{"compound": "Rb2ClBr", "space_group": "P4/mmm", "system": "+3% (001) biaxial strain", "method": "HSE06@PBE", "calculated Eg [eV]": 5.09}
{"compound": "WMoSe4", "system": "two-dimensional crystal", "method": "HSE06@PBE", "remark": "doubtful: the step to a band edge, which was taken from another method's bands, may not hold here", "calculated Eg [eV]": 2.09}
{"compound": "Ir2Ni6GeSi7", "space_group": "Pm", "system": "+0.5% biaxial strain in the (001) plane", "method": "r2SCAN", "calculated Eg [eV]": 0.00}
{"compound": "YScGa2N4", "space_group": "P2/m", "system": "at the lattice parameters of YScAl2N4", "method": "LDA", "calculated Eg [eV]": 1.17}
{"compound": "CoPtB", "space_group": "Ima2", "method": "AM05", "calculated Eg [eV]": 0.00}
{"compound": "Hf2Zr3NbN6", "space_group": "P3m1", "method": "PBEsol", "calculated Eg [eV]": 0.00}
{"compound": "defect chalcopyrite mercury gallium selenide", "space_group": "I-4", "system": "-2% (001) biaxial strain", "method": "LDA", "calculated Eg [eV]": 0.83, "experiment": "unstrained HgGa2Se4 (I-4): band gap 1.95 eV (300 K, unpolarized, optical absorption)"}
{"compound": "In5NAs4", "space_group": "R3m", "system": "+4.5% [0001]/[1-100] shear strain", "method": "PBE", "calculated Eg [eV]": 0.00}
{"compound": "Ga2CO", "space_group": "R3m", "method": "HSE06", "calculated Eg [eV]": 0.00}
{"compound": "Mg5Hg3", "space_group": "P6_3/mcm", "system": "+4.5% [1-100]/[11-20] shear strain", "method": "PBE", "calculated Eg [eV]": 0.00, "experiment": "unstrained Mg5Hg3 (hP16 (Mn5Si3 type), P63/mcm): band gap 0 eV (a metal, no gap)"}
{"compound": "Zn2GaAl3O8", "space_group": "R-3m", "system": "at the lattice parameters of Zn2InAl3O8", "method": "HSE06", "calculated Eg [eV]": 4.90}
{"compound": "SnSrHf2O6", "space_group": "P4/mmm", "system": "at 12 GPa", "method": "HSE06", "calculated Eg [eV]": 4.13}